First-principles data

crystal, system, method, remark, "overall barrier (largest rise from any state to a later one, desorption included) [eV]"
α-cristobalite SiO2(101) with 4.9 single silanols per nm², "etch step (*NH)SiF2(CH3) + HF(g) + NH3(g) → *NH2 + NH3(g) + SiF3(CH3)(g) (HF breaking the last Si-N back bond, with NH3 as the proton's relay), 1.63 nm² cell", RPBE//r2SCAN+rVV10, r2SCAN+rVV10 missed its lab check on barriers; a better way to the gas may need less; a lower path may exist; a proton is already shared or passed in the adsorbed state, 0.53